DFT-HSE06 predicts that FePt4Ni3 (1 0 0) (I4/mmm) (3.8-Å-thick slab) has a net magnetization of 1.06 μB per atom.
TM predicts that TaNiP (0 1 0) (Pnma) (5.3-Å-thick slab) has a WF of 4.58 eV.
DFT-r2SCAN gives TiMn2Ga3 (Cmmm) (remark: doubtful; without LO-TO splitting) a maximum zone-center phonon frequency (no LO-TO splitting) of 297 cm^-1.
vdW-DF3-opt1 gives Rb4Hg2O (C2/m) an average DOS within approximately ±0.2 eV of the Fermi level of 0.381 states/eV per atom.
DFT-r2SCAN gives K2PdS2 (0 1 0) (Cmc21) (5.7-Å-thick slab) a calculated E_gap of 1.23 eV.
DFT-HSE06 predicts that the (001) surface of WPd4 (I4/m) (9.6 Å film) has a calculated E_gap of 0.00 eV.
r²SCAN+D3(BJ) gives a neutral selenium-site vacancy (site 5 of 5) in Hf2TaSSe5 (P3m1) (cell size N_atoms = 36) an average DOS within approximately ±0.4 eV of the Fermi level of 0.358 states/eV per atom.
DFT-HSE06 gives a selenium-for-tellurium substitution (site 1 of 4) in CuGa5Te8 (C2) (substitution level 1/24) (remark: doubtful: it includes the strain energy of another functional's geometry) a substitution energy E_sub of -0.30 eV.
DFT-r2SCAN predicts that a lead-for-potassium substitution in rhombohedral KNbO3 (substitution level 1/7) has a length of lattice vector a of 5.664 Å, a cell length c of 6.942 Å, a ⟨dNN⟩ (dopant site, 12-fold coordination) of 2.808 Å and a change in cell volume per atom of -1.169 %.
DFT-r2SCAN predicts that Cu2SnS3 (1 0 0) (Cmc21) (11.4-Å-thick slab) has a mean distance to the closest neighbouring atom of 2.270 Å, a separation of the film's two opposite outermost atomic planes of 9.859 Å and a separation of the closest pair of atoms of 2.212 Å.
MVS predicts that B4CO4 (1 1 0) (I-4) (4.0-Å-thick slab) has an E_vac − E_CBM of 3.50 eV.
DFT (LDA) predicts that a bismuth-for-germanium substitution (site 3 of 3) in ordered Sn0.4Ge0.6Te (R3m) (x_Bi = 16.7%) has a calculated energy gap between occupied and unoccupied states of 0.000 eV.
rVV10 predicts that a sodium-for-tellurium substitution in β-GaTe (substitution level 1/16) has an average DOS within approximately ±0.4 eV of the Fermi level of 0.143 states/eV per atom.
SCAN+rVV10 gives Ba substituting for K in CsKO2 (C2/c) (1 in 8) (remark: doubtful: it includes the strain energy of another functional's geometry) a substitution energy E_sub of -0.32 eV.
DFT-HSE06 gives YLuSc2O6 (R3) a calculated largest energy gap near the Fermi level of 6.289 eV and a calculated energy gap between occupied and unoccupied states of 6.289 eV.
PET-OMat-S (machine-learned potential) predicts that Ta2WMn (1 1 0) (Fm-3m) (4.4-Å-thick slab) has an E_surf of 2.61 J/m^2.
DFT-PBEsol gives a bromine-for-selenium substitution (4-fold site) in beta-CuSe (substitution level 1/18) a substitution energy E_sub of 0.09 eV.
DFT-PBEsol predicts that TaNb2Mo3Co15Pt3 (P1) has a net magnetization of 0.22 μB per atom.
HISS gives RbLiCdS2 (0 1 0) (C2/m) (6.3-Å-thick slab) (remark: doubtful: it includes the strain energy of another functional's geometry) an E_surf of 0.46 J/m^2.
r²SCAN+rVV10+SOC gives a neutral Y vacancy in Y3CuAl3Ge2 (P31m) (27-atom cell, from the pure elements) a defect formation enthalpy ΔHf of 3.28 eV.
HISS gives Y2Sc2CdIn11 (I4mm) (mid pair) (remark: doubtful: it includes the strain energy of another functional's geometry) an energy of the pair relative to the two isolated defects of -0.167 eV.
DFT-r2SCAN predicts that LaNi4Ge2 (1 0 1) (I4/mcm) (10.5-Å-thick slab) has an average DOS within approximately ±0.2 eV of the Fermi level of 0.679 states/eV per atom.
r²SCAN+rVV10 gives an iron-for-nickel substitution (next to 5 Co, 4 Ni and 3 Pd) in Co4Pd3Ni3 (Cm) (substitution level 1/9) an average DOS within approximately ±0.4 eV of the Fermi level of 0.925 states/eV per atom, a spin polarisation near the Fermi level of -71.30 %, a net spin magnetic moment per cell of 35.21 Bohr magnetons and a largest local magnetic moment (spin contribution) of 3.218 Bohr magnetons.
DFT-HSE06 gives Pd4As (1 0 1) (P-421c) (7.6-Å-thick slab) an average DOS within approximately ±0.2 eV of the Fermi level of 0.354 states/eV per atom.
DFT-PBEsol gives a chlorine-for-oxygen substitution in Ba2ScBiO6 (R-3) (substitution level 1/18) a substitution energy E_sub of 1.75 eV.
r²SCAN+SOC predicts that Hf2Pd3Ag (1 1 0) (P4mm) (9.7-Å-thick slab) has a WF of 4.31 eV.
PET-OMat-S (machine-learned potential) gives Fe4MnSi7 (C2/m) (dopants far apart) an energy of the pair relative to the two isolated defects of -0.150 eV.
DFT-r2SCAN predicts that SrPb2Te3 (C2/m) has a calculated largest energy gap near the Fermi level of 1.576 eV and a calculated energy gap between occupied and unoccupied states of 1.576 eV.
DFT-PBEsol predicts that Ba2Pd6CuP (R-3m) has an average DOS within approximately ±0.2 eV of the Fermi level of 0.274 states/eV per atom, a Hill shear modulus of 29.26 GPa, a Hill Young's modulus EH of 79.94 GPa, an elastic stiffness c11 of 147.6 GPa, an elastic stiffness c12 of 75.47 GPa and an elastic stiffness c13 of 79.14 GPa.
DFT-r2SCAN gives L21 YCu2In (1 1 0) (4.6-Å-thick slab) a WF of 3.38 eV.
AM05 gives a nickel-for-gold substitution in AuCu2SbS4 (I-42m) (substitution level 1/4) (remark: doubtful: it includes the strain energy of another functional's geometry) a substitution energy E_sub of -1.03 eV.
DFT-r2SCAN predicts that a nitrogen-for-oxygen substitution (site 1 of 3) in Sr3V2O5H2 (Immm) (x_N = 5%) (remark: not the ground state) has a length of lattice vector a of 3.657 Å, a b of 3.892 Å, a cell length c of 20.73 Å, a ⟨dNN⟩ (dopant site, 2-fold coordination) of 1.864 Å and a change in cell volume per atom of -0.127 %.